Computed values

Crystal, Case, Functional, Remark, Result
polar orthorhombic (Pca21) ZrO2 with Ti on 12.5% of the cation sites, "(001) film at +2% biaxial strain, one quasi-random Zr28Ti4O64 cell, uniform polarization reversal with oxygen crossing the cation planes, through Pbcm", r2SCAN+rVV10, not checked against measurements, "switching barrier 138.9 meV per formula unit; energy of the reversed state relative to the start, with the dopants left in place 0.1 meV per formula unit; spontaneous polarization (half the charge switched along c) 83.4 μC/cm²"
"Y,Ta-codoped polar orthorhombic HfO2 (Pca2₁) with 6.25% Y and 6.25% Ta on the cation sites", "(001) film at -2% biaxial strain, one quasi-random Hf28Y2Ta2O64 cell, uniform polarization reversal with oxygen crossing the cation planes, through Pbcm", PBEsol, not checked against measurements, "switching barrier 140.8 meV per formula unit; energy of the reversed state relative to the start, with the dopants left in place 0.0 meV per formula unit; spontaneous polarization (half the charge switched along c) 66.9 μC/cm²"
polar orthorhombic (Pca21) HfO2 with Sn on 6.25% of the cation sites, "(001) film at +2% biaxial strain, one quasi-random Hf30Sn2O64 cell, lowest unconstrained path found for polarization reversal in 32 formula units", PBEsol, not checked against measurements; the path passes a structure below both polar states; its saddle is one of uniform reversal, switching barrier 8.8 meV per formula unit
Cd-doped wurtzite ZnO with Cd on 8.33% of cation sites, "(0001) film at -3% biaxial strain, one quasi-random Zn44Cd4O48 cell, lowest unconstrained path found for polarization reversal in 48 formula units", HSE06 on r2SCAN+rVV10 geometries, not checked against measurements, switching barrier 61.0 meV per formula unit
"Ca,Mo-codoped polar orthorhombic HfO2 (Pca2₁) with 3.12% Ca and 3.12% Mo on the cation sites", "stress-free, one quasi-random Hf30CaMoO64 cell, uniform polarization reversal with the polar and spacer layers swapping roles", r2SCAN, not checked against measurements; another path to the same state is lower, switching barrier 48.5 meV per formula unit
polar orthorhombic (Pca21) ZrO2 with Y on 6.25% of the cation sites and V on 6.25% of the cation sites, "stress-free, one quasi-random Zr28Y2V2O64 cell, uniform polarization reversal through the tetragonal structure", HSE06 on r2SCAN+rVV10 geometries, not checked against measurements; the path passes a structure below both polar states; probably an upper bound, switching barrier 4.5 meV per formula unit
"La-doped ferroelectric HfO2 (Pca21, 12.5% cation substitution, 3.12% of O sites vacant for charge compensation) with dopants filling adjacent (001) cation planes one after another", "stress-free, Hf28La4O62 cell, uniform polarization reversal through the tetragonal structure", r2SCAN, "not checked against measurements; the polar phase is strongly distorted; the tetragonal structure is no minimum here, so the path may pass by others", "switching barrier 107.2 meV per formula unit; energy of the reversed state relative to the start, with the dopants left in place 92.6 meV per formula unit; spontaneous polarization (half the charge switched along c) 38.8 μC/cm²"
"AlN (wurtzite), Mg content 37.5% and W content 12.5% of cation sites", "stress-free, one quasi-random Al24Mg18W6N48 cell, uniform polarization reversal through the layered hexagonal structure", HSE06 on r2SCAN+rVV10 geometries, "not checked against measurements; an electronic state is unsure; a structure wasn't relaxed in its final electronic state; a structure has almost no gap, so the k-mesh may be too coarse; sensitive to the k-mesh or electronic state", switching barrier 49.2 meV per formula unit
"AlN (wurtzite), Zn content 25% and Mo content 8.33% of cation sites", "stress-free, one quasi-random Al32Zn12Mo4N48 cell, lowest unconstrained path found for polarization reversal in 48 formula units", r2SCAN+rVV10, "not checked against measurements; an electronic state is unsure; a structure has almost no gap, so the k-mesh may be too coarse", switching barrier 89.5 meV per formula unit
"GaN (wurtzite), Ca content 16.7% and Si content 16.7% of cation sites", "(0001) film at -2% biaxial strain, one quasi-random Ga32Ca8Si8N48 cell, lowest unconstrained path found for polarization reversal in 48 formula units", r2SCAN, not checked against measurements, switching barrier 80.4 meV per formula unit
wurtzite-type ZnO containing Ga at 12.5% of cation sites and charge-balancing cation vacancies at 6.25% of cation sites, "stress-free, one quasi-random Zn39Ga6O48 cell, uniform polarization reversal through the layered hexagonal structure", r2SCAN, not checked against measurements, "switching barrier 74.4 meV per formula unit; energy of the reversed state relative to the start, with the dopants left in place 7.1 meV per formula unit"
polar orthorhombic (Pca21) ZrO2 with Ce on 12.5% of the cation sites, "(001) film at -2% biaxial strain, one quasi-random Zr28Ce4O64 cell, uniform polarization reversal with the polar and spacer layers swapping roles", r2SCAN+rVV10, not checked against measurements, "switching barrier 25.4 meV per formula unit; energy of the reversed state relative to the start, with the dopants left in place 6.8 meV per formula unit; spontaneous polarization (half the charge switched along c) 53.0 μC/cm²"
polar Pca2₁ HfO2 containing In on 6.25% of cation sites together with compensating O-site vacancies on 1.56% of O sites, "(001) film at -2% biaxial strain, one quasi-random Hf30In2O63 cell, uniform polarization reversal with the polar and spacer layers swapping roles", HSE06 on r2SCAN+rVV10 geometries, not checked against measurements, switching barrier 64.6 meV per formula unit
polar Pca2₁ Hf0.5Zr0.5O2 containing Gd on 12.5% of cation sites together with compensating O-site vacancies on 3.12% of O sites, "(001) film at -2% biaxial strain, one quasi-random Hf14Zr14Gd4O62 cell, lowest unconstrained path found for polarization reversal in 32 formula units", PBEsol, not checked against measurements, switching barrier 48.2 meV per formula unit
wurtzite-type ZnO containing Ti at 4.17% of cation sites and charge-balancing cation vacancies at 4.17% of cation sites, "stress-free, one quasi-random Zn44Ti2O48 cell, uniform polarization reversal through the layered hexagonal structure", HSE06 on r2SCAN+rVV10 geometries, not checked against measurements, switching barrier 91.2 meV per formula unit
"GaN (wurtzite), Mg content 6.25% and Mo content 2.08% of cation sites", "stress-free, one quasi-random Ga44Mg3MoN48 cell, lowest unconstrained path found for polarization reversal in 48 formula units", r2SCAN, not checked against measurements, switching barrier 101.4 meV per formula unit
Be-doped wurtzite ZnO with Be on 8.33% of cation sites, "(0001) film at -2% biaxial strain, one quasi-random Zn44Be4O48 cell, uniform polarization reversal through the layered hexagonal structure", LDA, not checked against measurements, "switching barrier 342.3 meV per formula unit; energy of the reversed state relative to the start, with the dopants left in place 0.1 meV per formula unit; spontaneous polarization (half the charge switched along c) 99.7 μC/cm²"
polar orthorhombic (Pca21) ZrO2 with N on 1.56% of the anion sites and F on 1.56% of the anion sites, "stress-free, Zr32O62NF cell, lowest unconstrained path found for polarization reversal in 32 formula units", r2SCAN+rVV10, not checked against measurements; its saddle is one of uniform reversal, switching barrier 41.4 meV per formula unit
"Y,P-codoped polar orthorhombic Hf0.5Zr0.5O2 (Pca2₁) with 3.12% Y and 3.12% P on the cation sites", "stress-free, one quasi-random Hf15Zr15YPO64 cell, uniform polarization reversal through the tetragonal structure", r2SCAN+rVV10, not checked against measurements; probably an upper bound, switching barrier 29.8 meV per formula unit
polar Pca2₁ HfO2 containing Eu on 6.25% of cation sites together with compensating O-site vacancies on 1.56% of O sites, "stress-free, one quasi-random Hf30Eu2O63 cell, uniform polarization reversal through the tetragonal structure", LDA, not checked against measurements; the tetragonal structure is distorted, "switching barrier 63.3 meV per formula unit; energy of the reversed state relative to the start, with the dopants left in place 23.7 meV per formula unit; spontaneous polarization (half the charge switched along c) 51.4 μC/cm²"
wurtzite GaN with Sb on 16.7% of the cation sites, "stress-free, one quasi-random Ga40Sb8N48 cell, lowest unconstrained path found for polarization reversal in 48 formula units", LDA, not checked against measurements; may not be the barrier out of the starting state; the saddle is unconfirmed, switching barrier 65.2 meV per formula unit
polar Pca2₁ Hf0.5Zr0.5O2 containing Lu on 6.25% of cation sites together with compensating O-site vacancies on 1.56% of O sites, "(001) film at -2% biaxial strain, one quasi-random Hf15Zr15Lu2O63 cell, uniform polarization reversal with oxygen crossing the cation planes, through Pbcm", r2SCAN, not checked against measurements, "switching barrier 145.8 meV per formula unit; energy of the reversed state relative to the start, with the dopants left in place 2.5 meV per formula unit; spontaneous polarization (half the charge switched along c) 66.5 μC/cm²"
"AlN (wurtzite), Ca content 8.33% and Hf content 8.33% of cation sites", "(0001) film at +2% biaxial strain, one quasi-random Al40Ca4Hf4N48 cell, lowest unconstrained path found for polarization reversal in 48 formula units", r2SCAN+rVV10, not checked against measurements, switching barrier 63.4 meV per formula unit
polar Pca2₁ HfO2 with anion-site N at 3.12% and charge-compensating O vacancies at 1.56% of the O sites, "(111) film at 0% biaxial strain, Hf32O61N2 cell, uniform polarization reversal with the polar and spacer layers swapping roles", PBEsol, not checked against measurements; another path to the same state is lower, switching barrier 104.6 meV per formula unit
polar Pca2₁ HfO2 containing Sc on 6.25% of cation sites together with compensating O-site vacancies on 1.56% of O sites, "(111) film at 0% biaxial strain, one quasi-random Hf30Sc2O63 cell, lowest unconstrained path found for polarization reversal in 32 formula units", LDA, not checked against measurements, switching barrier 42.8 meV per formula unit
polar Pca2₁ ZrO2 containing Zn on 3.12% of cation sites together with compensating O-site vacancies on 1.56% of O sites, "(001) film at 0% biaxial strain, one quasi-random Zr31ZnO63 cell, lowest unconstrained path found for polarization reversal in 32 formula units", r2SCAN, not checked against measurements, switching barrier 26.7 meV per formula unit
"Al0.75Sc0.25N (wurtzite), Zn content 2.08% and Hf content 2.08% of cation sites", "stress-free, one quasi-random Al34Sc12HfZnN48 cell, uniform polarization reversal through the layered hexagonal structure", LDA, not checked against measurements, "switching barrier 75.1 meV per formula unit; energy of the reversed state relative to the start, with the dopants left in place 5.9 meV per formula unit; spontaneous polarization (half the charge switched along c) 115.2 μC/cm²"
Pca21 ZrO2 with N replacing 1.56% of the anions and Cl replacing 1.56% of the anions, "stress-free, Zr32O62NCl cell, lowest unconstrained path found for polarization reversal in 32 formula units", LDA, not checked against measurements, switching barrier 33.2 meV per formula unit
"Ba,Nb-codoped polar orthorhombic HfO2 (Pca2₁) with 6.25% Ba and 12.5% Nb on the cation sites", "stress-free, one quasi-random Hf26Nb4Ba2O64 cell, lowest unconstrained path found for polarization reversal in 32 formula units", HSE06 on r2SCAN+rVV10 geometries, not checked against measurements; the saddle is unconfirmed, switching barrier 4.0 meV per formula unit
wurtzite-phase ZnO in which selenium occupies 4.17% of the anion positions, "stress-free, Zn48O46Se2 cell, lowest unconstrained path found for polarization reversal in 48 formula units", HSE06 on r2SCAN+rVV10 geometries, not checked against measurements, switching barrier 50.5 meV per formula unit
polar Pca2₁ ZrO2 containing Lu on 6.25% of cation sites together with compensating O-site vacancies on 1.56% of O sites, "(001) film at +2% biaxial strain, one quasi-random Zr30Lu2O63 cell, lowest unconstrained path found for polarization reversal in 32 formula units", r2SCAN, not checked against measurements; the path passes a structure below both polar states, switching barrier 7.5 meV per formula unit
Fe-doped wurtzite GaN with Fe on 8.33% of cation sites, "stress-free, one quasi-random Ga44Fe4N48 cell, uniform polarization reversal through the layered hexagonal structure", r2SCAN+rVV10, not checked against measurements; an electronic state is unsure, "switching barrier 449.5 meV per formula unit; energy of the reversed state relative to the start, with the dopants left in place 0.0 meV per formula unit"